DFT results

Within r2SCAN, In on Si's site next to interstitial C in diamond cubic Si (Fd-3m) (charge -1) (remark: such values missed their lab check; one k-point can split like atoms by about 0.3 eV; the frozen core may make Si's shifts 10 to 20% too large) is found to have a Si 2p XPS binding energy shift from the pristine host (initial-state approximation, one atom 1.2 Å away from the defect center) of -0.25 eV, a Si 2p XPS binding energy shift from the pristine host (initial-state approximation, one atom 1.6 Å away from the defect center) of -0.21 eV, a Si 2p XPS binding energy shift from the pristine host (initial-state approximation, one atom 3.0 Å away from the defect center) of -0.37 eV, a Si 2p XPS binding energy shift from the pristine host (initial-state approximation, one atom 3.1 Å away from the defect center) of -0.36 eV, an average change in silicon 2p binding energy from its perfect-crystal value for 2 atoms 3.3 Å from the defect center (initial-state approximation) of -0.40 eV and an average change in silicon 2p binding energy from its perfect-crystal value for 2 atoms 3.6 Å from the defect center (initial-state approximation) of -0.69 eV.